formula & space group & method & effective mass of electrons [mₑ] \\
\hline
Rb2SrCaAsP & Pm & r²SCAN+D3(BJ) & 0.27 \\
tetragonal Pb3Hg2S4Se & I-4m2 & r2SCAN & 0.75 \\